Computed values

bare Mo(110) surface, bis(acetylacetonato)dioxomolybdenum adsorbed, in-plane cell area 1.54 nm² | r2SCAN+rVV10 (remark: the adsorbed molecule has a nearly broken bond) | shortest distance from the molecule's O to the surface's Mo: 2.00 Å | smallest adsorbate–substrate Mo–Mo separation: 2.85 Å | shortest distance from the molecule's C to the surface's Mo: 2.25 Å | adsorption-induced elongation of the molecule's longest-stretched Mo-O bond: 22 % | Bader charge of the adsorbate: -2.66 e